r2SCAN run on Bi4MgO9 (P2/c) finished: heat of formation = -1.30 eV atom⁻¹
r2SCAN run on SrPdAuGe2 (I-4m2) finished: heat of formation = -0.61 eV atom⁻¹